Computed values

The (001) surface of Co4Ni (space group Immm) (6.1 Å film) was studied in DFT (PBEsol), where its surface energy equals 2.9 J/m².
Within HSE06 hybrid DFT, the point defect Lu(W) in hexagonal WRh3 (space group P6_3/mmc) (1 out of 6) is found to have a density of states within about 0.4 eV of the Fermi level of 0.515 states/eV per atom.